At the r2SCAN level, one impact of a neutral 25 eV Xe atom on H-passivated 2×1 Si(100) surface with each dimer atom capped by a single H (normal incidence, impact parameter 1.92 Å to Si (1.2 Å below the top) and 0.14 Å to another Si (2.5 Å below the top), slab at 0 K, at the instant of peak force on the projectile) (remark: not checked against measurements; one trajectory, not a mean) shows a potential energy V (zero for the slab at rest with the projectile far away) of 8.20 eV.
At the r2SCAN+rVV10 on r2SCAN geometries level, one impact of a neutral 25 eV Xe atom on restructured form of amorphous SiO2 with F (0° incidence (along the normal), aimed 0.1 Å from the top Si atom, passing an F 0.8 Å above the top at 0.89 Å and an Si 0.4 Å below the top at 0.10 Å, slab temperature 0 K, at the time the force on the projectile peaks) (remark: not checked against measurements; one trajectory, not a mean; a learned potential made the glass) shows a potential energy V (zero for the slab at rest with the projectile far away) of 10.62 eV.